Formula & Symmetry & Case & Theory & Remark & Peak relaxation-time-normalized power factor at 300 K [×10¹⁰ W/(m K² s)] & Peak relaxation-time-normalized power factor at 600 K [×10¹⁰ W/(m K² s)] & Peak relaxation-time-normalized power factor at 900 K [×10¹⁰ W/(m K² s)] \\
\hline
MgGaN & P4/nmm & electrons & r2SCAN with spin–orbit coupling & The undoped crystal's own electrons and holes change the coefficient by 10 μV/K or more up to 10²¹ per cm³ at 300 K, up to 10²¹ at 600 K and up to 10²¹ at 900 K, and the second set's often at heavier doping and lower temperature too. Those values hang on the overlap, and on giving electrons and holes the same relaxation time. r2SCAN can close a real gap & 0.71 & 1.2 & 2.7 \\
terbium sulfide (TbS2) & No. 14 & hole transport & HSE06 & - & 27 & 53 & 74 \\